DFT results

1. BeAg2SnS4 (space group I-42m, No. 121): DFT-LDA bulk elastic modulus 78 GPa
2. HgBr (space group I4/mmm), at the lattice parameters of HgCl: HSE06+D3 (remark: doubtful: two programs disagree under rev-vdW-DF2) calculated bandgap energy 2.68 eV
3. cubic MnZrF$_{6}$, +0.5% isotropic strain within the (001) plane: DFT (PBEsol) largest atomic spin magnetic moment 4.358 μ_B, E(ε) − E(0) 0.488 meV atom⁻¹, average in-plane normal stress (+ tensile, − compressive) 0.888 GPa
4. AgCuMgSnTe$_{4}$ (space group I-4), under uniaxial strain of -1% in the [001] direction: GW (G₀W₀@HSE06) calculated direct gap E$_{g}$,dir 0.902 eV